First-principles data

formula, space group, case, method, remark, result
silicon carbide (SiC), "P6₃mc, No. 186", "substitutional Sc on the Si site at the Si-core 90° Shockley partial in the basal plane, 4H polytype, Burgers vector 1/3⟨1-100⟩, line along ⟨11-20⟩, glide plane (0001), core structure: glide set, with the double-period reconstruction, one defect per 12.3 Å of line", r²SCAN, this method missed its lab check in Si, "binding energy to the dislocation (positive if they attract, charge -1) 1.48 eV; binding energy to the dislocation (positive if they attract, charge 0) 2.45 eV"
Si, Fd-3m, "interstitial Mn at the perfect screw dislocation, Burgers vector 1/2⟨110⟩, line along ⟨110⟩, core structure: glide set, reconstructed with a double period, one defect per 15.4 Å of line", dielectric-dependent r²SCAN hybrid on r²SCAN geometries, "the same calculation in r2SCAN missed its lab check; the clean core has a lower form, which was corrected for", "binding energy to the dislocation (positive if they attract, charge +1) 0.93 eV"
gallium(III) arsenide (GaAs), "F-43m, No. 216", "Li interstitial at the As core of the perfect 60° dislocation, Burgers vector 1/2⟨110⟩, line along ⟨110⟩, glide plane (111), core structure: glide set, with a 5/7 ring and a single period, one defect per 16.0 Å of line", HSE06 on r²SCAN geometries, "the same calculation in r2SCAN missed its lab check in Si; includes the potential of a charged line, which depends on the cell", "binding energy to the dislocation (positive if they attract, Fermi level 0.17 eV above the valence band) 0.65 eV; binding energy to the dislocation (positive if they attract, Fermi level 1.08 eV above the valence band) 0.65 eV"